According to r2SCAN+rVV10, (CH₆N₃)(BF₄) (R3m) has a hole effective mass in the ab plane of 5.1 m0 and a hole effective mass along [001] of 4.8 m0.